{"compound": "LaScSi2O7", "space_group": "C2, No. 5", "method": "GGA-PBE", "remark": "without LO-TO splitting", "top zone-centre optical mode [1/cm]": 930}
{"compound": "YPtBi", "space_group": "F-43m, No. 216", "system": "+1.6% uniaxial deformation along [001], cell otherwise fixed", "method": "GGA-PBEsol", "remark": "without LO-TO splitting", "top zone-centre optical mode [1/cm]": 161}
{"compound": "AlB7As8", "space_group": "Pmm2, No. 25", "method": "GFN1-xTB (tight binding)", "remark": "doubtful: it relaxed to a cell whose proportions differ from the given one's by over 8%; without LO-TO splitting", "top zone-centre optical mode [1/cm]": 1069}
{"compound": "PtMnSi", "space_group": "F-43m, No. 216", "method": "GGA-PBE", "remark": "without LO-TO splitting", "top zone-centre optical mode [1/cm]": 260}